Simulation summary

gas-phase dissociative electron attachment e⁻ + Ir(NMe2) → Ir⁻ + NMe2 | CCSD(T)//ωB97X-D3(BJ) (remark: not checked against measurements) | thermodynamic threshold (T = 0 K): 1.23 eV
gas-phase dissociative ionization e⁻ + MoCp(CO)2(NO) → MoCp(CO)(NO)⁺ + CO + 2 e⁻ | r2SCAN-D4//ωB97X-D3(BJ) (remark: not checked against measurements; the double hybrid and the other functionals disagree) | thermodynamic threshold (T = 0 K): 9.47 eV
the gas-phase dissociative ionization e⁻ + TiF3Cl → TiF3 + Cl⁺ + 2 e⁻ | CCSD(T)//ωB97X-D3(BJ) (remark: not checked against measurements; some of this molecule's thresholds have a large triples correction) | thermodynamic threshold (T = 0 K): 16.97 eV
appearance of Br⁺ from gaseous FeBr(CO)₄ under electron impact (co-products: Fe(CO)₄ + 2 e⁻) | ωB97M-V//ωB97X-D3(BJ) (remark: not checked against measurements; a ground state's spin is unsure) | thermodynamic threshold (T = 0 K): 14.40 eV
gas-phase dissociative electron attachment e⁻ + ZrCl3(NHMe) → ZrCl3 + NHMe⁻ | ωB97M-V//ωB97X-D3(BJ) (remark: not checked against measurements) | thermodynamic threshold (T = 0 K): 3.62 eV
fragmentation of gaseous TiCl₃(NCO) into TiCl₃ and NCO⁻ upon electron capture | B2GP-PLYP-D3(BJ)//ωB97X-D3(BJ) (remark: not checked against measurements) | thermodynamic threshold (T = 0 K): 0.71 eV
the gas-phase dissociative ionization e⁻ + SiHFI → SiHI + F⁺ + 2 e⁻ | ωB97M-V//ωB97X-D3(BJ) (remark: not checked against measurements) | thermodynamic threshold (T = 0 K): 22.36 eV
electron-attachment-induced fragmentation of vapor-phase AlH₃(AsH₃) into AlH₂(AsH₃)⁻ and neutral H | PBE0-D3(BJ)//ωB97X-D3(BJ) (remark: not checked against measurements) | thermodynamic threshold (T = 0 K): 2.47 eV
appearance of F⁺ from gaseous CrOF under electron impact (co-products: CrO + 2 e⁻) | r2SCAN-D4//ωB97X-D3(BJ) (remark: not checked against measurements) | thermodynamic threshold (T = 0 K): 23.20 eV
gas-phase ion-pair formation e⁻ + SiMe2(tBu) → SiMe2⁻ + tBu⁺ + e⁻ | PBE0-D3(BJ)//ωB97X-D3(BJ) (remark: not checked against measurements) | thermodynamic threshold (T = 0 K): 8.52 eV
gas-phase dissociative electron attachment e⁻ + SiMe(OH)2 → SiMe(OH) + OH⁻ | r2SCAN-D4//ωB97X-D3(BJ) (remark: not checked against measurements) | thermodynamic threshold (T = 0 K): 2.49 eV
the gas-phase dissociative electron attachment e⁻ + GeMe3(SiCl3) → GeMe2(SiCl3) + CH3⁻ | r2SCAN-D4//ωB97X-D3(BJ) (remark: not checked against measurements) | thermodynamic threshold (T = 0 K): 3.19 eV
gas-phase electron-impact dissociative ionization e + RhOCl → RhO⁺ + Cl + 2e | PBE0-D3(BJ)//ωB97X-D3(BJ) (remark: not checked against measurements) | thermodynamic threshold (T = 0 K): 12.01 eV
gas-phase dissociative electron attachment e⁻ + TiCl2(NMe2)2 → TiCl(NMe2)2⁻ + Cl | PBE0-D3(BJ)//ωB97X-D3(BJ) (remark: not checked against measurements; a ground state's spin is unsure) | thermodynamic threshold (T = 0 K): 3.89 eV
dipolar dissociation (DD) channel e⁻ + WF₃(OH) → F⁻ + [WF₂(OH)]⁺ + e⁻ (gas phase) | CCSD(T)//ωB97X-D3(BJ) (remark: not checked against measurements; a ground state's spin is unsure) | thermodynamic threshold (T = 0 K): 9.88 eV
the gas-phase dissociative ionization e⁻ + BCl2(NEt2) → BCl(NEt2)⁺ + Cl + 2 e⁻ | r2SCAN-D4//ωB97X-D3(BJ) (remark: not checked against measurements) | thermodynamic threshold (T = 0 K): 11.24 eV
electron-impact fragmentation of W(PF₃)₃ gas into the positive ion W(PF₃)₂⁺ and the negative ion PF₃⁻ | r2SCAN-D4//ωB97X-D3(BJ) (remark: not checked against measurements; a ground state's spin is unsure) | thermodynamic threshold (T = 0 K): 10.31 eV
the gas-phase ion-pair formation e⁻ + Pd(allyl)H → PdH⁻ + allyl⁺ + e⁻ | ωB97M-V//ωB97X-D3(BJ) (remark: not checked against measurements) | thermodynamic threshold (T = 0 K): 9.00 eV
gas-phase electron-impact dissociative ionization e + Mo(CF₃)Cl₅ → MoCl₅⁺ + CF₃ + 2e | r2SCAN-D4//ωB97X-D3(BJ) (remark: not checked against measurements) | thermodynamic threshold (T = 0 K): 9.40 eV
gas-phase dissociative electron attachment e⁻ + 4-MeC6H4NH2 → C7H7⁻ (SMILES Cc1cc[c]cc1) + NH2, parent molecule: 4-methylaniline | CCSD(T)//ωB97X-D3(BJ) (remark: not checked against measurements) | thermodynamic threshold (T = 0 K): 3.30 eV
electron-impact fragmentation of TeCl(NH₂) gas into the positive ion TeCl⁺ and the negative ion NH₂⁻ | B2GP-PLYP-D3(BJ)//ωB97X-D3(BJ) (remark: not checked against measurements) | thermodynamic threshold (T = 0 K): 10.48 eV
gas-phase ion-pair formation e⁻ + SiH2(nPr) → SiH(nPr)⁺ + H⁻ + e⁻ | ωB97M-V//ωB97X-D3(BJ) (remark: not checked against measurements) | thermodynamic threshold (T = 0 K): 9.84 eV
the gas-phase dissociative ionization e⁻ + PH2(SiMe3) → PH2 + SiMe3⁺ + 2 e⁻ | r2SCAN-D4//ωB97X-D3(BJ) (remark: not checked against measurements) | thermodynamic threshold (T = 0 K): 9.31 eV
the gas-phase ion-pair formation e⁻ + CoFCl → CoF⁺ + Cl⁻ + e⁻ | ωB97M-V//ωB97X-D3(BJ) (remark: not checked against measurements) | thermodynamic threshold (T = 0 K): 9.38 eV